1. AuP2 (P2_1/c): PET-MAD-S 1.6 (machine-learned potential) (remark: without LO-TO splitting) highest Γ-point phonon frequency 452 1/cm
2. Zn4HgTe5 (R3m): DFT-LDA mean atomic volume 28.1 A^3/atom
3. BeZnCdTe3 (Cc): r2SCAN meta-GGA direction-averaged hole mass mh (harmonic mean) 0.329 m0, G_Hill 24.54 GPa, aggregate Young's modulus Y (VRH) 63.04 GPa, highest Gamma-point phonon wavenumber of the calculated cell 434.3 1/cm, excess enthalpy over a mechanical mixture of Cc BeCd2Te3 and Cc BeZn2Te3 3.698 meV/atom, ν_VRH 0.285
4. WFe3Si2 (P4/mmm), +1.5% uniaxial strain along [100]: SevenNet-0 (machine-learned potential) strain energy per atom 0.802 meV/atom, applied uniaxial stress (σ > 0 for tension) 1.520 GPa
5. ordered Mn2RuAl1.5Ga1.5 (I4/mmm): PBEsol+SOC electronic DOS in a window of about ±0.4 eV centered on the Fermi energy 0.766 states/eV per atom, highest spin moment of any atom 2.596 μB, highest atom-resolved orbital moment mL in absolute value 0.041 μB
6. BaPdSiGe2 (I4mm), +1% biaxial strain in the (100) plane: r2SCAN meta-GGA mean atomic volume 21.3 A^3/atom
7. MgZrN2 (R-3m), at 5 GPa: r2SCAN meta-GGA volumetric strain -2.472 %
8. NbWO4 (Cmmm): OFR2 heat of formation -2.27 eV atom⁻¹
9. Sr3SSe2 (P-3m1), at 1 GPa: PBEsol+D3(BJ) mean atomic volume 27.2 A^3/atom
10. Ce2PdZnO6 (R-3): PBEsol+SOC highest spin moment of any atom 0.692 μB, highest atom-resolved orbital moment mL in absolute value 0.232 μB
11. Ir2InAl (P4/mmm): MS-PBEl mean atomic volume 15.0 A^3/atom
12. BaMgAu2Sn (I-4m2): DFT (PBEsol) heat of formation -0.64 eV atom⁻¹
13. AgNi2Sn (P4/mmm): PET-OMat-S (machine-learned potential) mean atomic volume 14.8 A^3/atom
14. MgS (P6_3mc): DFT (PBEsol) calculated minimum direct band gap 3.317 eV
15. V6Mo (R-3), -3% biaxial strain in the (0001) plane: r2SCAN meta-GGA a-axis length 10.86 Å, c 2.760 Å, mass density 7.102 g cm⁻³, average distance from each atom to its closest neighbor 2.488 Å, distance from vanadium to the closest atom in its first coordination shell 2.477 Å, longest V–neighbour distance in the first coordination sphere 3.023 Å
16. CaPtAgGe2 (I-4m2): DFT (PBEsol) mean atomic volume 19.2 A^3/atom
17. ordered Mg0.6Zn0.4S0.6Se0.4 (R3m), -1.5% uniaxial strain along [1-100]: HSE06 hybrid DFT calculated minimum direct band gap 3.112 eV
18. MnNi2Al3 (P4/mmm): DFT (PBEsol) mass density 5.837 g cm⁻³, average distance from each atom to its closest neighbor 2.487 Å, a-axis length 2.802 Å, c 9.179 Å, mean Ni-site bond distance (CN = 8) 2.474 Å
19. CsInTe (P3m1): RPA@r2SCAN heat of formation -0.71 eV atom⁻¹
20. ordered In0.75Ga0.25Se0.75S0.25 (R3m), at 1 GPa: HSE06+D3(BJ) mean atomic volume 25.5 A^3/atom
21. MgAgInAl (Cm), on the lattice of MgAgInGa: DFT (PBEsol) average distance from each atom to its closest neighbor 2.753 Å, mean Al-site bond distance (CN = 10) 2.899 Å
22. ordered Y2Sc0.5Al0.5N3 (C2/m): AK13 CBM effective mass 0.34 m0
23. SrAgLaIn (P4mm), on the lattice of SrMgLaIn: r2SCAN meta-GGA electronic DOS in a window of about ±0.2 eV centered on the Fermi energy 0.746 states/eV per atom, directionally averaged bare plasma frequency 3.104 eV, in-plane Drude plasma frequency 3.556 eV, free-carrier plasma energy in the c direction 1.903 eV, ρ × λ (directional average) 20.94 10⁻¹⁶ Ω m², basal-plane ρλ 16.33 10⁻¹⁶ Ω m²
24. CuC4N3 (Ima2): DFT-LDA calculated electronic band gap 2.68 eV